With r2SCAN, we obtain for Y3Ni7Zn2 (R-3m) a bare intraband plasma frequency ħω_p of 2.90 eV, a minimum principal-axis bare plasma energy ħω_p,min of 2.28 eV, a lowest volume plasmon energy Ep of 13.20 eV, a localized surface plasmon resonance quality factor −ε1/ε2 at 633 nm of 0.41, a total solar absorptance of an opaque surface of 36 % and a visible light transmittance of a 10 nm film of 25 %.
With r2SCAN, we obtain for tetragonal La2Pd3AgGa4 (No. 115) a bare intraband plasma frequency ħω_p of 4.49 eV, a minimum principal-axis bare plasma energy ħω_p,min of 3.31 eV, a lowest volume plasmon energy Ep of 12.42 eV, a localized surface plasmon resonance quality factor −ε1/ε2 at 633 nm of 0.67, a total solar absorptance of an opaque surface of 34 % and a visible light transmittance of a 10 nm film of 36 %.